Crystal; Space group; Case; Method; Remark; Result
Sr4Ag; Fdd2; (010) surface, 11.3 Å film; PBEsol; -; surface energy σ 0.48 J m-2
(11-20) Sr3InO surface; P6_3/mmc, hexagonal; film thickness 10.9 Å; r²SCAN; -; density of states N(E) averaged over approximately E_F ± 0.2 eV 0.784 states/eV per atom
Sc3GaO6; Cmc2_1, orthorhombic; Al substituting for Ga (AlGa), substituted fraction x = 1/4; r²SCAN; -; "unit-cell edge length a 8.281 Å; b-axis lattice constant 10.41 Å; c-axis length 5.104 Å; average nearest-neighbor distance at the 4-coordinate dopant site 1.767 Å; relative variation of the volume per atom -0.369 %"
LaIrAl3; I4mm, tetragonal; -; HSE06; -; calculated E_gap 0.00 eV
Sc2SbBi; P6_3/mmc, hexagonal; P substituting for Sb (PSb), 25% P doping; revTPSS; -; density of states N(E) averaged over approximately E_F ± 0.4 eV 0.325 states/eV per atom
Ca2Ir2Al3; C2/m, monoclinic; neutral antisite Ca on the Al sublattice (CaAl) (next to 2 Al and 4 Ir), 28-atom host supercell; r²SCAN; -; "average nearest-neighbor outward relaxation at the defect site 0.155 Å; maximum host-atom displacement 0.213 Å"
(110) Sr2P2O7 surface; C2/m, monoclinic; film thickness 5.7 Å; r²SCAN; -; valence band maximum below the vacuum level 5.53 eV
BaAg2BSe4; I-42m; -; PBEsol; -; density of states N(E) averaged over approximately E_F ± 0.2 eV 0.395 states/eV per atom
(010) Ba3MoO6 surface; C2/m, monoclinic; film thickness 6.0 Å; r²SCAN; -; valence band maximum below the vacuum level 4.34 eV
La2FeAlO6; I4/m, tetragonal; neutral La vacancy (VLa), 40-atom cell, chemical potentials of the pure elements; r²SCAN; not the ground state; E_f 10.69 eV
Nb2AlC MAX phase; P63/mmc; Mn substituting for Al, 1 in 8; r2SCAN+rVV10; -; "density of states N(E) averaged over approximately E_F ± 0.4 eV 0.376 states/eV per atom; spin polarization near the Fermi level 2.02 %; total magnetization of the cell 4.058 μ_B; largest atomic spin magnetic moment 4.150 μ_B"
ZnCd3SSeTe2; Pm, monoclinic; -; HSE06; doubtful: it includes the strain energy of another functional's geometry; ΔE_mix vs. Amm2 Cd4SSeTe2 and Amm2 Zn4SSeTe2 11.30 meV/atom
Ba2ZnSi3; Fmmm, orthorhombic; Cu substituting for Zn (CuZn), substituted fraction x = 1/4; r2SCAN+SOC; -; density of states N(E) averaged over approximately E_F ± 0.4 eV 0.375 states/eV per atom
K2NiPbN6O12; Fm-3, cubic; neutral O vacancy (VO), 44-atom cell, chemical potentials of the pure elements; r2SCAN+rVV10; -; E_f 2.51 eV
Pt2Pd3Cu; P4/mmm; (101) surface, 10.7 Å film; TASK; -; density of states N(E) averaged over approximately E_F ± 0.2 eV 1.338 states/eV per atom
(11-20) Pt3Cu surface; R-3m, rhombohedral; film thickness 8.2 Å; HSE06; doubtful: it includes the strain energy of another functional's geometry; surface energy σ 2.10 J m-2